Calculated properties

According to DFT-r2SCAN, W2Fe5AlB2 (P4/mbm) has an electrons per atom (filled shells, W 5d) of 4.8, a band centre from the Fermi level (filled shells, W 5d) of -3.43 eV, an electrons per atom (filled shells, Fe 3d) of 6.9, a band centre from the Fermi level (filled shells, Fe 3d) of -2.31 eV, an electrons per atom (filled shells, Al 3p) of 2.4 and a band centre from the Fermi level (filled shells, Al 3p) of -4.06 eV.
At the DFT-r2SCAN level, Ag2PbAlF8 (P-1) shows an energy above hull of 65 meV/atom, a cohesive energy of 4.01 eV/atom, a density of 5.87 g/cm³ and a formation energy with spin-orbit coupling of -2.380 eV/atom.
At the DFT-r2SCAN level, Y2AgAu3Al4 (P-4m2) shows a wavelength (dip in reflectance) of 390 nm and a reflectance (dip in reflectance) of 39 %.
According to DFT-HSE06, Ba2CoTeO6 (C2/m) has a calculated least direct gap of 3.37 eV and a calculated band gap with spin-orbit coupling of 3.37 eV.
According to DFT-r2SCAN, Ta3Mn2Fe (P4/mmm) has a magnetisation of 0.11 T and a spin polarisation at Fermi level of 63 %.
According to DFT-r2SCAN, SrCa2Sn9 (P4/mmm) has a unscreened plasma energy of free electrons of 4.85 eV, a lowest plasmon of 13.13 eV, a plasmonic quality −ε1/ε2 at 633 nm of 1.6, a sunlight absorbed by an opaque piece of 17 %, a daylight through a 10 nm film of 19 % and a width of hyperbolic range of 0.00 eV.
At the r²SCAN+rVV10 level, Ca2CdAs2 (Cmc21) shows a field gradient Vzz (Cd) of 5.49 ×10²¹ V/m² and a field gradient's asymmetry (Cd) of 0.54.
According to DFT-r2SCAN, Ba3Pt2ScO9 (P-3m1) has a plasma frequency of 1.20 eV, a rms Fermi velocity of 1.12 ×10⁵ m/s, a resistivity times mean free path of 41.3 ×10⁻¹⁶ Ω m², a lowest plasma frequency of 1.16 eV, a highest plasma frequency of 1.26 eV and a resistivity times mean free path along best axis of 36.1 ×10⁻¹⁶ Ω m².
According to DFT-r2SCAN, Hf3ZrN (Cm) has an elastic constant (C46) of 0.9 GPa.
At the r²SCAN+rVV10 level, C20H13F3N2O2 (P-1) shows a formation energy of -0.18 eV per atom.
According to r²SCAN+rVV10, Tl2SnTeO6 (P-31c) has a field gradient Vzz (Tl) of -10.8 ×10²¹ V/m², a field gradient's asymmetry (Tl) of 0.00, a field gradient Vzz (Sn) of 5.84 ×10²¹ V/m², a field gradient's asymmetry (Sn) of 0.00, a field gradient Vzz (Te) of 3.31 ×10²¹ V/m² and a field gradient's asymmetry (Te) of 0.00.
At the r²SCAN+rVV10 level, KMgInAs2 (C2/m) shows a field gradient Vzz (K) of -1.89 ×10²¹ V/m², a field gradient's asymmetry (K) of 0.28, a quadrupole coupling size (K) of 2.76 MHz, a highest NQR line (K) of 1.40 MHz, a field gradient Vzz (Mg) of 0.85 ×10²¹ V/m² and a field gradient's asymmetry (Mg) of 0.61.